Simulation summary

| formula | symmetry | system | method | remark | result |
|---|---|---|---|---|---|
| H-covered Si(110) | - | reaction CH3(g) + H* → CH4(g) (abstraction by a radical) at a surface Si atom, 1.25 nm² cell | HSE06-D3(BJ)//r2SCAN+rVV10 | r2SCAN+rVV10 missed its lab check on barriers | activation energy from the adsorbed state 0.06 eV; ΔE‡ relative to separated reactants -0.07 eV; reverse barrier from the adsorbed products 1.37 eV; overall energy barrier including desorption (largest rise from any state to a subsequent one) 0.13 eV |
| Al-doped, O-deficient anatase TiO<sub>2</sub> (2 Al_Ti + 1 V_O in 8 f.u.) | - | lowest arrangement found, (101) film at 0% biaxial strain, space group P-1, the ideal anatase cell's axes, single domain at 0 K and fixed strain | r2SCAN+rVV10 with PBEsol's Born charges and ε∞ | this method missed its lab check; the anatase cell is partly reconstructed; for one orientation of the dopants | effective dielectric constant perpendicular to the film plane over a ±1 MV/cm field range 15.3; induced out-of-plane polarisation at a field of 1 MV/cm 1.27 μC/cm²; capacitive energy density at 1 MV/cm (E ⊥ film plane) 0.64 J/cm³ |
| electron-induced heterolytic cleavage CoHCl → CoH⁺ + Cl⁻ in the gas phase | - | - | B2GP-PLYP-D3(BJ)//ωB97X-D3(BJ) | not checked against measurements | thermochemical onset at 0 K 8.45 eV |
| reaction H2* → 2 H* on Mo/N-terminated β-Mo2N(001) | - | - | r2SCAN+rVV10//rev-vdW-DF2 | not checked against measurements | reaction energy with each species adsorbed separately -0.29 eV |
| gas-phase ion-pair process e⁻ + AsH<sub>2</sub>(NH<sub>2</sub>) → AsH<sub>2</sub>⁺ + NH<sub>2</sub>⁻ + e⁻ | - | - | PBE0-D3(BJ)//ωB97X-D3(BJ) | not checked against measurements | thermochemical onset at 0 K 11.59 eV |
| TiN(100) (clean surface) | - | Si atom (bonded to 3 H and N; one of 2 alike) of intact adsorbed trisilylamine, adsorbate coverage of 0.86 per nm² | RPBE ΔSCF on r2SCAN+rVV10 geometries | not checked against measurements; at best metastable, as a reacted form is lower | Si 2p3/2 XPS chemical shift vs. Si bonded to 3 H and N in the free SiH<sub>3</sub>(NSi<sub>2</sub>H<sub>6</sub>) molecule, corrected by adding the work function of the surface without the adsorbate -2.37 eV |
| ZnInGaO<sub>4</sub> (IGZO) | R3m, no. 160 | P atom occupying a Zn lattice site (P<sub>Zn</sub>), ordered structure, charge state +3, phonon-carrier scattering neglected, directionally averaged | HSE06 (partly with r2SCAN force constants) + T-matrix and Boltzmann transport | the same calculation in r2SCAN missed its lab check on dopants that give free carriers; the defect's scattering is probably a little low; the real, disordered material conducts heat much less well | critical defect density n<sub>c</sub> for a 10% loss of lattice thermal conductivity (LTC) at 300 K 1.4e+19 cm⁻³; critical defect density n<sub>c</sub> for a 50% loss of lattice thermal conductivity (LTC) at 300 K 2.8e+20 cm⁻³ |
| amorphous HfO2 with 6.7 OH per nm² | - | trimethylamine adsorbed, 1.19 nm² cell, gas at 10 Pa | transition-state theory on optB88-vdW//r2SCAN+rVV10 | not checked against measurements; one patch of a glass that a learned potential made | base-10 logarithm of the equilibrium fractional coverage of the intact adsorbate at 250 °C, without reactions -2.6 |
| Si<sub>0.5</sub>Ge<sub>0.5</sub>(100)(2×1) with two H per dimer (one on each atom) | - | etch step (*GeH)(*Si)2SiF + HF(g) + H2O(g) → (*Si)2SiF2 + *GeH2 + H2O(g) (HF breaking the Si-Ge dimer bond, with H2O as the proton's relay), Si site, nearest neighbors before the step: F 1.62 Å, Si 2.35 Å, Si 2.36 Å, Ge 2.46 Å, bond broken: 2.46 Å, cell area: 1.22 nm² | r2SCAN+rVV10 | its k-points omit Γ, so the gap may be too wide; one random arrangement of the alloy | slab valence band maximum (VBM) including surface states, relative to vacuum, before reaction -5.23 eV; energy of the lowest unoccupied state of the initial slab, referenced to vacuum -3.62 eV; highest occupied energy level of the slab relative to vacuum after the reaction step and removal of any gaseous product -5.23 eV; slab LUMO energy vs. vacuum after reaction, with any gas-phase product removed -3.52 eV |
| HfZrO<sub>4</sub> (hafnium zirconate) | Cmmm, no. 65 | Ti atom occupying a Hf lattice site (Ti<sub>Hf</sub>) | r2SCAN with HSE06 band edges | the carriers may be the host's own; a charge may not be stable; a further charge may be stable; this method missed its lab check | lowest thermodynamically stable charge state -2 e |
| W (110), bare | - | reaction [CH3S]* + Hf(NMe2)4 → NMe2* + [CH3S]Hf(NMe2)3 (Hf(NMe2)4 = tetrakis(dimethylamido)hafnium) at a full inhibitor layer of methanethiol (bound by MeSH → CH3S* + ½ H2; 8.1 per nm²), less one molecule per cell,, in-plane cell area 1.48 nm², pressure of the gas 10 Pa | transition-state theory on optB88-vdW//r2SCAN+rVV10 | not checked against measurements; an inhibitor lifts off the surface, over an unknown barrier; from a constrained structure, not a true saddle; the final products' energy is unknown; the reference layer relaxed to a lower form; with estimated vibrations | common logarithm of the net per-site reaction rate in s⁻¹ at 150 °C, competition from other reactions ignored -35.3; common logarithm of the net per-site reaction rate in s⁻¹ at 250 °C, competition from other reactions ignored -29.9; common logarithm of the net per-site reaction rate in s⁻¹ at 350 °C, competition from other reactions ignored -26.2 |
| SiO<sub>2</sub>(101) (α-cristobalite, 4.9 single silanols/nm²) | - | band of the Hf-O stretch of OH bonded to Hf (mixed with the motion of the slab's own bonds; the highest in wavenumber of 3 such; one mode per cell) at the reacting site before the step Hf-O-H* + ZrCl4 → Hf-O-ZrCl3* + HCl (earlier: HfCl4 binds at O-H and loses Cl as HCl, then H2O replaces the grafted group's Cl with OH, releasing HCl (three times)), cell area 1.6 nm² | DFT-PBEsol | such values missed their lab check in r2SCAN+rVV10; less sure, as it couples to atoms that were held | harm. freq. 699 1/cm |
| the gas-phase dissociative ionization e⁻ + TiCp2Me → TiCp2⁺ + CH3 + 2 e⁻ | - | - | r2SCAN-D4//ωB97X-D3(BJ) | not checked against measurements | thermochemical onset at 0 K 7.79 eV |
| CoSi<sub>2</sub> (cobalt disilicide) | Fm-3m, no. 225 | free-standing 0.75 nm thick (110) film, thickness: 4 atomic layers, adsorbate: O (ordered, top side only), coverage: 5 atoms/nm² | DFT-r2SCAN | - | adsorbate height h_O measured from the film's topmost atom 1.05 Å; closest contact distance from adsorbed oxygen to any silicon atom 1.69 Å |
| hydroxylated ZrO<sub>2</sub>(-111) in the monoclinic phase, with 4.5 bridging OH/nm² | - | reaction O-H* + Ru(EtCp)2 → O-Ru(EtCp)* + EtCpH (Ru(EtCp)2 = bis(ethylcyclopentadienyl)ruthenium) at a full inhibitor layer of (dimethylamino)trimethylsilane (bound by SiMe3(NMe2) + H* → SiC3H9* + C2H7N; 3.0 per nm²), less one molecule per cell,, in-plane cell area 1.33 nm², pressure of the gas 10 Pa | transition-state theory on ωB97M-V//r2SCAN+rVV10 | not checked against measurements; with estimated vibrations | common logarithm of the net per-site reaction rate in s⁻¹ at 150 °C, competition from other reactions ignored -31.2; common logarithm of the net per-site reaction rate in s⁻¹ at 250 °C, competition from other reactions ignored -25.4; common logarithm of the net per-site reaction rate in s⁻¹ at 350 °C, competition from other reactions ignored -21.6 |
| WOF<sub>4</sub> + CO → WF<sub>4</sub> + CO<sub>2</sub> (O transfer, gas phase) | - | - | ωB97X-D3(BJ) | - | 298 K reaction entropy at 1 bar 7.8 J/(mol K); ΣZPE(products) − ΣZPE(reactants) 6.1 kJ mol⁻¹ |
| SiOCN glass (H atomic fraction 11%, model stoichiometry Si<sub>40</sub>O<sub>40</sub>N<sub>18</sub>C<sub>10</sub>H<sub>14</sub>) | - | reaction Si-O + H2 → Si-H + H-O of one molecule with one Si-O bond, local environment of one typical 1.63 Å bond: 2 O, 1 N and 1 C around the attacked Si, 2 Si around the departing O, with a 126° bond angle at the latter | r2SCAN on r2SCAN+rVV10 geometries | not checked against measurements; the glass is a bond-switching model | encounter complex energy relative to the infinitely separated molecule and glass -0.03 eV |
| gas-phase dissociative electron attachment e⁻ + GaMe(iBu) → Ga(iBu) + CH3⁻ | - | - | CCSD(T)//ωB97X-D3(BJ) | not checked against measurements | thermochemical onset at 0 K 1.39 eV |
| gas-phase dissociative ionization e⁻ + MoO(acac) → MoO⁺ + acac + 2 e⁻ | - | acac: acetylacetonato | ωB97M-V//ωB97X-D3(BJ) | not checked against measurements; a ground state's spin is unsure | thermochemical onset at 0 K 12.64 eV |
| the gas-phase dissociative ionization e⁻ + Zr(MeCp)2Me → Zr(MeCp)Me⁺ + MeCp + 2 e⁻ | - | - | B2GP-PLYP-D3(BJ)//ωB97X-D3(BJ) | not checked against measurements | thermochemical onset at 0 K 10.52 eV |
| NH<sub>3</sub>/RuAl(100) (Al-terminated) | - | - | RPBE//rev-vdW-DF2 | the same calculation in rev-vdW-DF2 missed its lab check | adsorption energy (negative values indicate binding) -0.57 eV |
| gas-phase reaction EtCpH → cyclo[C(CHCH3)CHCHCHCH] + H2 | - | EtCpH: 1-ethylcyclopentadiene | transition-state theory on CCSD(T)//PBE0-D3(BJ) with Lindemann falloff | the same calculation in ωB97M-V missed its lab check on main-group rates | log10 of the rate constant in s⁻¹ at 300 °C in 100 Pa of N<sub>2</sub> -23.8 |
| the gas-phase ion-pair formation e⁻ + AlMe2(O2CH) → AlMe(O2CH)⁺ + CH3⁻ + e⁻ | - | - | CCSD(T)//ωB97X-D3(BJ) | not checked against measurements | thermochemical onset at 0 K 9.97 eV |
| ferroelectric orthorhombic (Pca2_1) ZrO<sub>2</sub> with 1.56% uncompensated oxygen vacancies (per O site) | - | (111) epilayer, biaxial strain ε<sub>∥</sub> = 0%, cell contents Zr<sub>32</sub>O<sub>63</sub> | r2SCAN+rVV10 | - | mean atomic charge of Zr from Bader analysis 2.65 e; mean atomic charge of O from Bader analysis -1.35 e |